Calculated properties

| Formula | Space group | Case | Functional | V/N [Å³ per atom] |
|---|---|---|---|---|
| CdMg3O8Zn4 | Pm | under biaxial strain of +2.4% in the (001) plane | DFT-r2SCAN | 12.6 |